Computed values

Within PBEsol ΔSCF on r2SCAN geometries, a vacancy of B next to a vacancy of N in BN (F-43m) (charge -2, atom: B with 4 N at 1.47 to 1.62 Å, 2.5 Å from the defect) (remark: such values missed their lab check, which had only other elements) is found to have a core-level B 1s binding-energy shift (relative to the perfect crystal) of -1.78 eV.
Within r2SCAN ΔSCF on r2SCAN+rVV10 geometries, a B atom (in BClHO; bonded to O and Cl, and to O of the surface) of the adsorbed product of the step O-BCl2* + H2O → O-BCl(OH)* + HCl (earlier: BCl3 binds at O-H and loses Cl as HCl) on α-cristobalite SiO2 (101) with silanol number αOH = 4.9 nm⁻² (single silanols) (coverage 0.61 × 10¹⁴ cm⁻²) (remark: not checked against measurements; the product may have lower forms) is found to have a core-level B 1s binding-energy shift (relative to B bonded to 3 Cl in gaseous BCl3) of -0.93 eV, an initial-state part of the B 1s shift (relative to B bonded to 3 Cl in gaseous BCl3) of -0.92 eV and a final-state (screening) part of the B 1s shift (relative to B bonded to 3 Cl in gaseous BCl3) of -0.01 eV.